DFT results

transition-state theory on RPBE with r²SCAN+rVV10's prefactor predicts that Ti/Cu(110) (single adatom) (remark: the same calculation in r2SCAN+rVV10 missed its lab check on barriers; the adatom is metastable, as it's lower once it enters or rearranges the surface; the prefactor is assumed, and may be tenfold off; only a scale, as the barrier is under 3 kT) has a rate per path of the adatom exchange mechanism with a surface-layer atom at 100 °C of 1.9e+11 s⁻¹, a rate per path of the adatom exchange mechanism with a surface-layer atom at 250 °C of 4e+11 s⁻¹ and a rate per path of the adatom exchange mechanism with a surface-layer atom at 400 °C of 6.1e+11 s⁻¹.

transition-state theory on PBEsol with r²SCAN+rVV10's prefactor gives a single Ru adatom on one pseudomorphic layer of Pd grown on Mo(110) (remark: not checked against measurements; the added element's arrangement is assumed; the prefactor is assumed, and may be tenfold off) a rate per path of the adatom exchange mechanism with a surface-layer atom at 25 °C of 17 s⁻¹, a rate per path of the adatom exchange mechanism with a surface-layer atom at 100 °C of 3100 s⁻¹, a rate per path of the adatom exchange mechanism with a surface-layer atom at 250 °C of 1.1e+06 s⁻¹ and a rate per path of the adatom exchange mechanism with a surface-layer atom at 400 °C of 3.1e+07 s⁻¹.

transition-state theory on RPBE with PBEsol's prefactor predicts that a single Mo adatom on Ru(0001) with Ag in a quarter of its top layer (remark: not checked against measurements; the added element's arrangement is assumed; the prefactor is assumed, and may be tenfold off) has a rate per path of the adatom exchange mechanism with a surface-layer atom at 25 °C of 1.3e-17 s⁻¹, a rate per path of the adatom exchange mechanism with a surface-layer atom at 100 °C of 1e-11 s⁻¹, a rate per path of the adatom exchange mechanism with a surface-layer atom at 250 °C of 5.6e-05 s⁻¹ and a rate per path of the adatom exchange mechanism with a surface-layer atom at 400 °C of 0.31 s⁻¹.

transition-state theory on PBEsol with r²SCAN+rVV10's prefactor predicts that a single Ru adatom on W(110) with Au in a quarter of its top layer (remark: not checked against measurements; the adatom is metastable, as it's lower once it enters or rearranges the surface; the added element's arrangement is assumed; the prefactor is assumed, and may be tenfold off) has a rate per path of the adatom exchange mechanism with a surface-layer atom at 25 °C of 0.0019 s⁻¹, a rate per path of the adatom exchange mechanism with a surface-layer atom at 100 °C of 2.2 s⁻¹, a rate per path of the adatom exchange mechanism with a surface-layer atom at 250 °C of 6500 s⁻¹ and a rate per path of the adatom exchange mechanism with a surface-layer atom at 400 °C of 560000 s⁻¹.

transition-state theory on RPBE with r²SCAN+rVV10's prefactor gives a lone aluminum adatom on Al(100) (remark: the same calculation in r2SCAN+rVV10 missed its lab check on barriers; the prefactor is assumed, and may be tenfold off; only a scale, as the barrier is under 3 kT) a rate per path of the adatom exchange mechanism with a surface-layer atom at 250 °C of 7e+11 s⁻¹ and a rate per path of the adatom exchange mechanism with a surface-layer atom at 400 °C of 1.2e+12 s⁻¹.

transition-state theory on RPBE with r²SCAN+rVV10's prefactor gives Ru/Rh(100) (single adatom) (remark: the same calculation in r2SCAN+rVV10 missed its lab check on barriers; functionals disagree on its spin; the prefactor is assumed, and may be tenfold off) a rate per path of the adatom exchange mechanism with a surface-layer atom at 25 °C of 0.00074 s⁻¹, a rate per path of the adatom exchange mechanism with a surface-layer atom at 100 °C of 0.99 s⁻¹, a rate per path of the adatom exchange mechanism with a surface-layer atom at 250 °C of 3600 s⁻¹ and a rate per path of the adatom exchange mechanism with a surface-layer atom at 400 °C of 340000 s⁻¹.

transition-state theory on r²SCAN+rVV10 predicts that a single Mo adatom on Ta(110) with Ga in a quarter of its top layer (remark: not checked against measurements; the added element's arrangement is assumed; the prefactor is assumed, and may be tenfold off) has a rate per path of the adatom exchange mechanism with a surface-layer atom at 25 °C of 6.3e-08 s⁻¹, a rate per path of the adatom exchange mechanism with a surface-layer atom at 100 °C of 0.00063 s⁻¹, a rate per path of the adatom exchange mechanism with a surface-layer atom at 250 °C of 23 s⁻¹ and a rate per path of the adatom exchange mechanism with a surface-layer atom at 400 °C of 7900 s⁻¹.

transition-state theory on RPBE with r²SCAN+rVV10's prefactor gives a single W adatom on Au(111) (remark: the same calculation in r2SCAN+rVV10 missed its lab check on barriers; the adatom is metastable, as it's lower once it enters or rearranges the surface; the prefactor is assumed, and may be tenfold off; only a scale, as the barrier is under 3 kT) a rate per path of the adatom exchange mechanism with a surface-layer atom at 25 °C of 9.1e+10 s⁻¹, a rate per path of the adatom exchange mechanism with a surface-layer atom at 100 °C of 1.7e+11 s⁻¹, a rate per path of the adatom exchange mechanism with a surface-layer atom at 250 °C of 3.3e+11 s⁻¹ and a rate per path of the adatom exchange mechanism with a surface-layer atom at 400 °C of 4.8e+11 s⁻¹.

transition-state theory on PBEsol with r²SCAN+rVV10's prefactor predicts that a lone iridium adatom on Ir(100) (remark: the same calculation in r2SCAN+rVV10 missed its lab check on barriers; the prefactor is assumed, and may be tenfold off) has a rate per path of the adatom exchange mechanism with a surface-layer atom at 25 °C of 2.1 s⁻¹, a rate per path of the adatom exchange mechanism with a surface-layer atom at 100 °C of 550 s⁻¹, a rate per path of the adatom exchange mechanism with a surface-layer atom at 250 °C of 300000 s⁻¹ and a rate per path of the adatom exchange mechanism with a surface-layer atom at 400 °C of 1e+07 s⁻¹.